First-principles data

Crystal; Symmetry; Case; Method; Remark; κL (⊥ c, 300 K) [W/mK]; Lattice contribution to the thermal conductivity in the c direction at room temperature [W/mK]
4H-SiC; P63mc; W on C's site, 4H polytype, hexagonal (h) C site, neutral, W relaxed off the site, like an interstitial beside a vacancy, 1e20 defects/cm³; HSE06 (partly with r2SCAN force constants) + T-matrix and Boltzmann transport; "the same calculation in r2SCAN missed its lab check; from a small supercell, whose images affect the defect strongly"; 107; 99.9